Simulation summary

the Rh(001)/corundum-structured In2O3(01−12) interface was studied in r2SCAN+rVV10 (remark: this method failed a lab check: a work of adhesion's change between two substrates), where its work of separation (WoS) equals 2.19 J/m², its metal–substrate work of adhesion Wa (not exceeding 2σ_metal) equals 2.19 J/m² and its contact angle equals 107 deg. ZnSe(100)/hexagonal CuAlO2(10-10) was studied in r2SCAN+rVV10 with HSE06 band edges, where its Ev(ZnSe) - Ev(CuAlO2) equals 1.26 eV and its Ec(ZnSe) - Ec(CuAlO2) equals 0.0950 eV.